We ran scalar-relativistic r2SCAN on an isolated system of one neutral magnesium atom and one neutral germanium atom (spin-polarized (unrestricted), lowest state found) and found that its expectation value of S² at a separation of 1.8 Å is 2.15, its expectation value of S² at a separation of 2 Å is 2.17, its expectation value of S² at a separation of 2.2 Å is 2.18 and its expectation value of S² at a separation of 2.4 Å is 2.20. We ran r2SCAN+rVV10 on AlN(0001), with NH2 on three in four of the top Al atoms and NH3 on the rest, after replacing 1.0 NH2 per nm² by Br (1.00 nm² cell) (remark: from a provisional projection; the polar slab has an unscreened field) and found that its baseline mean ICOHP per surviving Al–N back bond, prior to modification, surface Al that goes on to bond 1 added Br is -5.57 eV and its mean ICOHP of the intact Al–N back bonds after modification, for surface Al bonded to 1 added Br is -5.77 eV. When gaseous CrO2(OH) (name: hydroxodioxochromium) is calculated with r2SCAN-D4//ωB97X-D3(BJ) (remark: not checked against measurements; the double hybrid and the other functionals disagree), the vertical ionization potential is 10.28 eV, the first adiabatic ionization energy is 9.99 eV, the electron affinity (vertical) is 1.80 eV and the EA (adiabatic) is 2.29 eV. We ran optB88-vdW//rev-vdW-DF2 on the surface reaction hfac(ads) + HCOOH(ads) → Hhfac(ads) + HCOO(ads) on Rh(211) (Hhfac: hexafluoroacetylacetone (enol), hfac: hexafluoroacetylacetonate) (remark: the same calculation in rev-vdW-DF2 missed its lab check) and found that its ΔE‡ from the separately adsorbed reactants is 0.04 eV. We ran PBEsol on anatase TiO2 with 1 Er for Ti and 1 Ta for Ti in 8 formula units (lowest arrangement found, stress-free, space group P1, the ideal anatase cell's axes a ≤ b) (remark: not checked against measurements; includes local shifts around the defects) and found that its mean Ti polar displacement along the a axis is 0.003 Å, its mean polar off-centring of titanium along the b axis is 0.016 Å and its average Ti polar off-centering along c is 0.051 Å. When SiCl$_2$* → SiCl* + Cl* on Mo(110) is calculated with RPBE//rev-vdW-DF2 (remark: further bonds break past the saddle), the intrinsic activation energy of the surface step, from the adsorbed reactant is 0.02 eV and the E$_{TS}$ − E(gas-phase reactant) is -2.09 eV. We ran r2SCAN+rVV10 on initially pristine α-Al$_2$O$_3$(0001) after substitution of 2 Br for each of 0.7 O atoms per nm² (in-plane supercell area: 1.37 nm2) and found that its ⟨q$_{Bader}$⟩, added Br, CN_Al = 1 is -0.82 e and its r(Br-Al), average bond length for added Br atoms bonded to 1 Al is 2.261 Å. When Cr_Ga substitutional defect at a 30° Shockley partial with As core in cubic GaAs (F$\bar{4}$3m) (Burgers vector 1/6⟨112⟩, line along ⟨110⟩, glide plane (111), core structure: glide set, with its core atoms paired along the line, one defect per 16.0 Å of line) is calculated with HSE06 on r2SCAN geometries (remark: the same calculation in r2SCAN missed its lab check in Si; includes the potential of a charged line, which depends on the cell), the E$_b$ to the dislocation (q = -1, E$_b$ > 0 attractive) is 1.14 eV. When gaseous MoCpMe2 (name: (cyclopentadienyl)dimethylmolybdenum) is calculated with ωB97X-D3(BJ) (remark: a ground state's spin is unsure), the zero-point energy is 4.219 eV. We ran LAK on r2SCAN geometries on an O atom (bonded to 2 In and 1 Ga at 1.84 to 2.14 Å) in amorphous InGaZnO4 of low density (4.75 g/cm³) (defect-free, quenched sample 7) (remark: such values missed their lab check; a learned potential made the glass) and found that its ¹⁷O quadrupolar coupling constant C_Q is 4.37 MHz. We ran scalar-relativistic r2SCAN on an isolated pair of neutral O and In atoms (lowest electronic state found, classical scattering by the repulsive part of the potential, In striking O at rest, by laboratory energy) (remark: not checked against measurements) and found that its −(1/N)(dE/dx)_n at E = 818 eV is 523 eV Å², its −(1/N)(dE/dx)_n at E = 2453 eV is 921 eV Å², its −(1/N)(dE/dx)_n at E = 8177 eV is 1530 eV Å² and its −(1/N)(dE/dx)_n at E = 24530 eV is 2100 eV Å². When a single Ru adatom on a pseudomorphic Pd bilayer on Ru(0001) is calculated with transition-state theory on PBEsol with r2SCAN+rVV10's prefactor (remark: not checked against measurements; the added element's arrangement is assumed), the k$_{hop}$ per path along the easiest direction (T = 25 °C) is 5.1e+10 s⁻¹ and the k$_{hop}$ per path along the easiest direction (T = 100 °C) is 1.1e+11 s⁻¹. We ran PBEsol on lutetium-doped AlN, hexagonal BN-like polymorph with planarity enforced, 33.3% cation-site doping (in-plane cell vectors of the wurtzite phase's (0001) plane scaled by 0% biaxial strain, one special quasi-random Al$_{32}$Lu$_{16}$N$_{48}$ cell) (remark: not checked against measurements) and found that its a-axis lattice parameter is 3.317 Å and its unit-cell parameter c is 4.660 Å. We ran r2SCAN+rVV10 on wurtzite GaN with B on 4.17% of the cation sites ((0001) film at +1% biaxial strain, one quasi-random Ga46B2N48 cell, lowest unconstrained path found for polarization reversal in 48 formula units) (remark: not checked against measurements) and found that its polarization switching barrier is 110.8 meV per formula unit. We ran ωB97M(2)//PBE0-D3(BJ) on the gas-phase reaction Si(NMe2)(OiPr)3 → Si(NMe2)(OiPr)2 + OiPr (remark: not checked against measurements) and found that its ΔH$_{diss}$(298 K) of the bond is 525.5 kJ mol⁻¹. We ran r2SCAN-D4//PBE0-D3(BJ) on the gas-phase reaction Rh(allyl)(cod) → Rh(cod) + allyl (cod: 1,5-cyclooctadiene) (remark: not checked against measurements) and found that its ΔH$_{diss}$(298 K) of the bond is 304.8 kJ mol⁻¹. When zincblende AlN with 4.17% Sc cation substitution (fully relaxed Al$_{46}$Sc$_2$N$_{48}$ supercell, one special quasi-random structure) is calculated with r2SCAN+rVV10, the a-axis lattice parameter is 4.386 Å. We ran RPBE//rev-vdW-DF2 on the carbon-depositing step CCCCC* → CCCC* + C* on silicon-terminated NiSi$_2$(111) (remark: not checked against measurements; the surface itself rearranges) and found that its reaction energy E$_{rxn}$, non-interacting separate adsorbates is 1.16 eV. When the In-Si pair ($\mathrm{In_{Si}}$–$\mathrm{Si_{i}}$) in Si (charge +1, C3v symmetry, atom: the defect's Si, with 1 In and 9 Si as neighbours) is calculated with HSE06 at r2SCAN's lattice, the ω$_E$ (stiffest axis, all other atoms clamped, 64-site cell, 1 k-point) is 315 1/cm. When polar orthorhombic (Pca21) Hf0.5Zr0.5O2 with Ni on 9.38% of the cation sites and compensating vacancies on 4.69% of the O sites (stress-free, one quasi-random Zr15Hf14Ni3O61 cell) is calculated with r2SCAN+rVV10, the effective coordination number around O is 3.4 and the average first-shell bond length of O is 2.121 Å. We ran HSE06 on r2SCAN geometries on an O atom (bonded to 4 Zn; 3.17 Å from the defect) at interstitial H (charge -1; as a hydroxyl; nearest metals Zn at 2.4 Å, Zn at 2.4 Å, Zn at 2.6 Å, Zn at 2.6 Å and Zn at 3.3 Å) in a-Ga-Zn-O (cation ratio Ga:Zn = 1:5) (remark: such values missed their lab check; a learned potential made the glass; it may ionize in a larger cell; metals trap two of the electrons, and in HSE06 such forms are almost never as stable as charge +1; includes a lasting rearrangement of the glass) and found that its ¹⁷O quadrupolar coupling constant C_Q is 2.92 MHz. We ran r2SCAN on a Si vacancy near the interface of SiO2 on 4H-SiC(11-20) (at a depth of 6.8 Å in the 4H-SiC from interface 2, site bound to 4 C) (remark: one site in one model; a metastable level in HSE06; the defect moves or rebonds away from this site; the same calculation in HSE06 missed its lab check) and found that its (+1/-1) charge transition level above the VBM of 4H-SiC is 1.43 eV. We ran r2SCAN-D4//ωB97X-D3(BJ) on gaseous SnH3(tBu) (name: (tert-butyl)trihydridotin) (remark: not checked against measurements) and found that its vertical ionization potential is 8.90 eV and its first adiabatic ionization energy is 7.97 eV. When CH$_3$NC(CH$_3$)O* → CH$_3$C(O)NCH$_2$* + H* on Ni(111) is calculated with r2SCAN+rVV10//rev-vdW-DF2 (remark: the same calculation in rev-vdW-DF2 missed its lab check), the intrinsic activation energy of the surface step, from the adsorbed reactant is 0.65 eV.